First-principles data

Q: What does r²SCAN give for Ba$_2$HCl$_2$F (P4/nmm, no. 129)?
A: The average electron effective mass is 0.66 m_0.

Task: estimate the r²SCAN result for Sr$_2$TaO$_3$N (Cmcm, no. 63).
Answer: average electron effective mass 0.32 m_0

Task: estimate the r²SCAN result for Tl2U3NpO12 (R-3m).
Answer: average electron effective mass 17.00 m_0

Task: estimate the r²SCAN+rVV10 result for Ba$_6$Rh$_2$PBr$_3$ (C2/m, no. 12).
Answer: average electron effective mass 1.40 m_0

Q: What does r²SCAN+rVV10 give for C$_8$H$_{14}$I$_2$N$_2$ (Cmce, no. 64)?
A: The average electron effective mass is 17.00 m_0.

Q: What does r²SCAN give for PbErCuSe3 (Pnma)?
A: The average electron effective mass is 0.59 m_0.

Task: estimate the r²SCAN result for RbHgAlF$_6$ (P312, no. 149).
Answer: average electron effective mass 0.89 m_0

Task: estimate the r²SCAN result for AcBiPa2O8 (Pmmm).
Answer: average electron effective mass 1.50 m_0